DFT results

An ordered monolayer of the phosphonic acid C12H11O3P (R-PO(OH)2 → RPO3H* + ½ H2, R = biphenyl-4-yl) on (111) face of bare rhodium (4.6 molecules per nm², 2 per cell) was studied in rev-vdW-DF2 (remark: not checked against measurements), where its monolayer formation energy per molecule from the uncoated substrate and the vapor (negative values favorable) equals -2.03 eV, its energy change per unit area on reaction of the gas with the uncoated surface (negative if energy is released) equals -9.3 eV/nm² and its bare-substrate work function equals 5.46 eV.
the reaction Si3H8* → SiH3SiHSiH3* + H* on Co/Si-terminated CoSi(100) precovered with 1.9 (Cp) per nm² (1.56 nm² cell) was studied in rev-vdW-DF2 (remark: this method missed its lab check on clean surfaces' barriers; the clean surface's cell may differ in width; the clean surface's value is doubtful), where its change in transition-state energy from the clean surface, with both energies relative to the gas equals 0.38 eV.
the [Cu(C$_6$H$_6$NO$_6$)(H$_2$O)$_2$]⁻ anion in water (octahedral, doublet, ligand bound by 1 amine N and 3 carboxyl O; ligand, in any protonation state: nitrilotriacetate) was studied in ωB97M-V/SMD//B3LYP-D4 with 12 explicit outer waters, where its net IAO charge on the outer-sphere waters equals -0.25 e.
Within PBEsol + dilute-defect thermodynamics, tungsten disilicide (#139) (0.2 at.% excess Si) (remark: the same calculation in r2SCAN missed its lab check on diffusion in compounds; a lower path may exist; may not be converged with the cell's size) is found to have a total effective activation energy Q for diffusion perpendicular to the c axis by the Si antisite/vacancy defect pair at 300 °C, sum of formation and migration terms of 5.12 eV, an effective activation energy for divacancy-mediated diffusion in the basal plane at 300 °C (formation + migration) of 6.64 eV and an in-plane (basal) effective diffusion activation energy for interstitial W at 300 °C, sum of formation and migration energies of 12.96 eV.
A Si dopant on a Te site in zinc telluride (charge -2, no free-carrier scattering, 1e20 defects/cm³) was studied in r2SCAN + T-matrix and Boltzmann transport (remark: this method missed its lab check on dopants that give free carriers; the defect's scattering is probably a little low; the change in the bonds probably reaches beyond the atoms calculated), where its phonon thermal conductivity at room temperature with defect-induced force-constant changes but no mass difference equals 15.2 W/(m K).
the reaction Ir(cod)* → Ir(cyclo[CH2CH2CHCHCH2CHCHCH])* + H* on Ir(100) (cod: 1,5-cyclooctadiene) was studied in RPBE//rev-vdW-DF2 (remark: this method puts whole depositions too far uphill), where its surface reaction energy ΔE, each adsorbate in its own cell equals 0.09 eV.
Within r2SCAN+rVV10, initially clean ZrN(100) after adsorption of 9.5 I atoms per nm² (0.84 nm² cell) is found to have a N$_{broken}$ (back bonds, per cell) of 0.
Within r2SCAN, Pd_Hf in a-Hf$_{41}$Si$_{11}$N$_{48}$ (mean over sites) (remark: not checked against measurements; a learned potential made the glass; other atoms move most in some hops; some hops don't start from their lowest state; sites were chosen for an easy hop of the host's atom) is found to have an activation barrier for a jump into an adjacent vacant Hf site of 1.05 eV.
An F atom (bonded to Mo; F-Mo 1.85 Å) of intact adsorbed MoF6 on clean (10$\bar{1}$0) surface of wurtzite ZnO (coverage 0.75 per nm²) was studied in r2SCAN ΔSCF on r2SCAN+rVV10 geometries (remark: not checked against measurements; at best metastable, as a reacted form is lower; a bond of the surface opens), where its ΔBE_initial(F 1s) vs. F bonded to Mo in MoF$_6$(g) equals -1.86 eV.
Within r2SCAN with half a core hole, an O atom (neighbours Zn at 1.92 Å (which has 4 O), Zn at 1.93 Å (4 O), In at 2.25 Å (5 O), In at 2.58 Å (6 O)) in amorphous In-Zn oxide (In:Zn = 1:2) (defect-free, quenched sample 4, 1 eV broadening, energy scale calibrated to ZnO's measured peak) (remark: such values missed their lab check; a learned potential made the glass) is found to have a leading-edge position of the O K-edge XAS at σ$_{abs}$ = 0.25 Mb of 530.94 eV, an O K-edge absorption centroid position in the 528–548 eV window of 538.56 eV, an O K-edge XAS peak position (1st of 3 peaks) of 534.6 eV, an O K-edge NEXAFS peak energy (2nd peak out of 3) of 537.7 eV and a position of the 3rd of 3 oxygen K-edge X-ray absorption peaks of 545.2 eV.
An O atom (bonded to 3 Ga; 3.94 Å from the defect) at an O vacancy (charge 0; the missing O was bonded to 1 In and 2 Ga; nearest metals Ga at 1.7 Å, In at 1.8 Å, Ga at 2.4 Å, Ga at 3.4 Å and Ga at 3.4 Å) in amorphous indium gallium oxide with an atomic In:Ga ratio of 1:2 was studied in r2SCAN (remark: such values missed their lab check; a learned potential made the glass; it may ionize in a larger cell), where its ¹⁷O quadrupolar coupling constant C_Q equals 6.24 MHz and its EFG asymmetry parameter η equals 0.64.
Within transition-state theory with Eckart tunneling on ωB97M-V//ωB97X-D3(BJ), the gas-phase protolysis WCl5I + HI → WCl4I2 + HCl (remark: this method missed its lab check on rates) is found to have a log10 of the fraction of collisions leading to reaction at 100 °C (high-pressure limit) of -19.8, a log10 of the fraction of collisions leading to reaction at 200 °C (high-pressure limit) of -16.5, a log10 of the fraction of collisions leading to reaction at 300 °C (high-pressure limit) of -14.2 and a log10 of the fraction of collisions leading to reaction at 400 °C (high-pressure limit) of -12.7.
Vacancy-mediated migration of Li in trimolybdenum silicide (#223) (on Mo's site, paired with a vacancy of Mo) was studied in PBEsol on r2SCAN geometries (remark: not checked against measurements; activation energies built on it missed their lab check), where its 3D migration barrier equals 2.42 eV and its peak energy of the highest impurity–vacancy exchange step, measured from the most strongly bound impurity–vacancy pair equals 1.22 eV.
A complex of a Ta dopant on a Hf site and a S dopant on an O site in monoclinic hafnium oxide (#14) (charge +1, on the O site with 3 Hf at 2.04 to 2.14 Å, atom: Hf with 6 O at 2.03 to 2.25 Å and 1 S at 2.55 Å, 2.6 Å from the defect) was studied in HSE06 ΔSCF on r2SCAN geometries (remark: such values missed their lab check, which had only other elements; the frozen core may make Hf's shifts 10 to 20% too large), where its Hf 4f core-level shift relative to the perfect crystal equals 0.15 eV.
Within ωB97X-D3(BJ), gaseous RhH(EtCp)(OH) is found to have a dipole moment μ of 3.63 D.
An interstitial Pt atom in stibnite (antimony trisulfide) (with the pure elements as reservoirs) was studied in r2SCAN+rVV10 with HSE06 band edges (remark: a lower state may be missing; not checked against measurements), where its formation energy with the Fermi level at midgap equals 0.54 eV and its preferred defect charge q with the electron chemical potential at mid-gap equals 0.00 e.
Within rev-vdW-DF2, SiHCl3 adsorbed on Ru/Si-terminated CsCl-type RuSi(110) precovered with 14.4 Si per nm² (0.97 nm² cell) is found to have a Bader charge on the adsorbate (net) of -0.04 e, a ΔΦ$_{ads}$ of -0.33 eV and a maximum harmonic vibrational wavenumber of the adsorbate of 2234 cm-1.
The reaction GaEt3 → GaEt2* + Et* (dissociative adsorption) on bare TiN(100) (1.16 nm² cell) was studied in rev-vdW-DF2//r2SCAN+rVV10 (remark: r2SCAN+rVV10 missed its lab check on barriers; a structure isn't fully relaxed), where its activation barrier from the adsorbed state equals 0.76 eV, its E$_{TS}$ − E(separated reactants) equals -0.57 eV, its reverse barrier height E$_b$,rev equals 0.01 eV and its overall activation energy, largest rise from any state to a later one equals 0.76 eV.
A Cl atom (in Cl3Ti; bonded to Ti; accepting an H bond from O; Cl-Ti 2.46 Å) of the adsorbed product of the step O-H* + TiCl4 → O-TiCl3* + HCl on hydroxylated MgO(111) surface with 13.1 bridging OH groups per nm² (coverage 1.09 per nm²) was studied in r2SCAN ΔSCF on r2SCAN+rVV10 geometries (remark: its lab check passed, but had no case like this; the product may have lower forms), where its E$_B$(Cl 2p3/2) (adsorbate-free surface E$_{vac}$ = 0, calibrated to one experimental line) equals 200.54 eV.
Within r2SCAN-D4/SMD//B3LYP-D4, the aqueous cleavage of the Si-O bond of Si(CH3)(OH)2-OSi(OH)3 (a cluster model of a low-k organosilicate) by two HF (3 further explicit waters, etchant at 1 mol/L, its parts already together, associative path) (remark: this method missed its lab check; the change with temperature is unreliable) is found to have a log10 k (Eyring, per bond, k in s⁻¹, 80 °C, 1 M preassociated etchant) of 1.9.
A complex of a Ta dopant on a Hf site and an Al dopant on a Hf site in ordered Hf$_{0.5}$Zr$_{0.5}$O$_2$ (#7) (polar orthorhombic phase, Hf and Zr in alternate (001) planes, charge 0) was studied in r2SCAN (remark: such values missed their lab check, which had only other elements), where its initial-state chemical shift of the zirconium 3d binding energy for one atom 4.5 Å from the centre of the defect, referenced to the perfect lattice equals -0.08 eV and its initial-state chemical shift of the zirconium 3d binding energy for one atom 5.0 Å from the centre of the defect, referenced to the perfect lattice equals 0.15 eV.
Within ωB97M-V/SMD//B3LYP-D4, the aqueous cleavage of the Mo-O bond of MoO2(OH)-OMoO2OH (a cluster model of MoO3) by HF2⁻ (6 further explicit waters, etchant at 1 mol/L, a path on which the metal first binds the new group) (remark: this method missed its lab check; includes the metal's uptake of water; the metal may hold too few waters; forms with a further bridge, which can be much lower, were left out) is found to have a Gibbs free energy of the reactant complex relative to the separated reactants at 25 °C of -14.1 kJ/mol, a Gibbs free energy change at 25 °C from the separated reactants to transition state 1 (Mo-F bond-forming step) of -3.7 kJ/mol, a G$_{rel}$ of the 1st intermediate (intact bond, new metal-bound group other than H2O, T = 25 °C, referenced to separated reactants) of -37.2 kJ/mol, a free energy of the second transition state (Mo–F bond formation and hydrogen transfer) with respect to the isolated reactants at 25 °C of -14.5 kJ/mol, a ΔG(separated reactants → Int2) at 25 °C, with the bond still intact and a new ligand other than water on the metal of -47.3 kJ/mol and a free energy of the third transition state (Mo-O bond breaking) with respect to the isolated reactants at 25 °C of -17.7 kJ/mol.
the gas-phase ligand exchange WH3Br2 + SiH4 → WH4Br + SiH3Br was studied in ωB97M-V//ωB97X-D3(BJ), where its κ$_{Eckart}$ (highest TS, 100 °C) equals 1, its κ$_{Eckart}$ (highest TS, 200 °C) equals 1, its κ$_{Eckart}$ (highest TS, 300 °C) equals 1 and its κ$_{Eckart}$ (highest TS, 400 °C) equals 1.
A complex of a Nb dopant on a Zr site and a N dopant on an O site in m-zirconia (charge +1, spin 1/2, on the O site with 3 Zr at a mean 2.09 Å, about C1 symmetry, nucleus: O with 3 Zr at 2.19 to 2.28 Å and 1 Nb at 2.23 Å, 2.85 Å from the atom with the most spin) was studied in HSE06 (remark: this charge is never the stable one), where its ¹⁷O principal hyperfine coupling constant (smallest in magnitude) equals -4.78 MHz, its ¹⁷O principal hyperfine coupling constant (middle by magnitude) equals -4.92 MHz, its largest-magnitude principal value of the ¹⁷O hyperfine tensor equals -16.7 MHz and its core correction A$_{1c}$ to the ¹⁷O Fermi-contact hyperfine coupling equals 2.99 MHz.